Simulation summary

According to HSE06 on r²SCAN geometries, an In atom (neighbours O at 2.13, 2.14, 2.14, 2.15, 2.39 and 2.57 Å; nearest metal Ga at 3.00 Å; 4.71 Å from the defect) at an O vacancy (charge +1; the missing O was bonded to 1 Ga and 2 Zn; nearest metals Ga at 1.6 Å, Zn at 2.0 Å, Zn at 2.4 Å, Ga at 2.7 Å and Ga at 2.7 Å) in amorphous phase of InGaZnO4 (270 K/ps quench) (remark: not checked against measurements; a learned potential made the glass; this method's Ga and In couplings were 30 to 70% too small in two measured radicals; the isotropic part lacks core polarization; this form is never the stable one in HSE06) has an isotropic ¹¹⁵In hyperfine coupling of 47.6 MHz, a principal ¹¹⁵In hyperfine value (smallest in size) of 46.5 MHz, a principal ¹¹⁵In hyperfine value (middle in size) of 46.5 MHz and a principal ¹¹⁵In hyperfine value (largest in size) of 49.7 MHz. At the HSE06 hybrid DFT level, interstitial O adjacent to a H interstitial defect (O(i)–H(i)) in low quartz (silicon(IV) oxide) (in its lowest form at each charge) (remark: the supercell may bias an open shell's anisotropy; not checked against measurements) shows a lowest principal value of the elastic dipole (positive if it expands the crystal) (charge 0) of 2.1 eV, a middle principal value of the elastic dipole (positive if it expands the crystal) (charge 0) of 4.6 eV and a highest principal value of the elastic dipole (positive if it expands the crystal) (charge 0) of 5.8 eV.